Formula; Symmetry; System; Theory; Bulk elastic modulus [GPa]; experiment
Ti3SiN; Cmcm, #63; -; r²SCAN; 189; -
PbCuAsO4; P-1, #2; -; r²SCAN+U; 31; -
Y4InN3; P6_3/mmc, #194; -; r²SCAN; 118; -
Ti2Ni3Be; P6_3/mmc, #194; -; r²SCAN; 181; -
Mg2RuO4; P4122; -; r²SCAN; 163; -
TiRh2Cu; P4/mmm, #123; -; r²SCAN; 220; -
NaPd3H2; P4/mmm, #123; -; r²SCAN; 119; -
LiZnBO3; Cc, #9; -; r²SCAN; 90; -
delafossite AgScO2; R-3m; -; r²SCAN+rVV10; 141; -
LaNi2GaGe; P4/nmm, #129; NM calculation; r²SCAN; 116; -
ZrNCl; R-3m, #166; -; r²SCAN+rVV10; 55; -
Fe2ReAl; P4/mmm, #123; -; r²SCAN; 185; -
Nd2Mn3Cu9As7; P-6, #174; -; r²SCAN; 104; -
YAgHg2F8; I4/mmm, #139; -; r²SCAN; 97; -
Sc2Se2S; C2/m; -; r²SCAN; 55; -
Sc2O3; R-3c; -; r²SCAN; 189; Sc2O3 (Ia-3): bulk modulus 154 GPa
bcc Fe; Im-3m; -; r²SCAN; 177; bulk modulus 165 GPa
lammerite-beta (Cu3(AsO4)2); P2_1/c, #14; -; r²SCAN+U; 97; -
BaMg2O3; Cmc2_1, #36; -; r²SCAN; 94; -
Hf5Ga2C3; R-3m; -; r²SCAN; 161; -
BiScO3; R3c; -; r²SCAN; 84; -
AgIn5S8; F-43m, #216; -; r²SCAN; 73; -
YAlCO; R-3m, #166; -; r²SCAN; 164; -
HfOS; P213; -; r²SCAN+rVV10; 156; -
Ti7Sn3H2; Cmmm, #65; -; r²SCAN; 114; -
Ba2GdCu3O6; P4/mmm, #123; -; r²SCAN+U; 107; -
TaNiH3; Cmcm, #63; -; r²SCAN; 210; -
CaCoF5; C2/c; -; r²SCAN+U; 79; -
double perovskite Ba2FeMoO6; Fm-3m; -; r²SCAN; 158; Ba2FeMoO6 (tetragonal double perovskite, I4/mmm): bulk modulus 190 GPa (290 K, equation-of-state fit to 4.7 GPa, pressure derivative 4, high-pressure neutron diffraction)
Ti4Al3; I4/mmm; -; r²SCAN+rVV10; 118; -
BPS4; I222; -; r²SCAN+rVV10; 20; -
Ti2TaSn; Cmcm, #63; -; r²SCAN; 144; -